Simulation summary

r²SCAN run on an N dangling bond (backed by two Si and one Ga) near the interface of Si3N4 on the polar faces of Al0.25Ga0.75N, 1.3 Å into the amorphous Si3N4 from interface 1, the metal face, (0001), of Al0.25Ga0.75N against Si3N4 (remark: one site in one model; shallow levels aren't counted; the carrier is trapped on other atoms nearby) finished: stable charge with the Fermi level at the VBM of Al0.25Ga0.75N = 1 e, stable charge with the Fermi level at the CBM of Al0.25Ga0.75N = -1 e
HSE run on an Al vacancy near the interface of Al2O3 on Al0.25Ga0.75N(0001), 3.4 Å into the Al0.25Ga0.75N from interface 1, the Ga face, (0001), of Al0.25Ga0.75N against Al2O3, at a site bonded to 4 N (remark: one site in one model; shallow levels aren't counted; the defect moves or rebonds away from this site; a broken-symmetry spin state) finished: stable charge with the Fermi level at the VBM of Al0.25Ga0.75N = 4 e, stable charge with the Fermi level at the CBM of Al0.25Ga0.75N = -3 e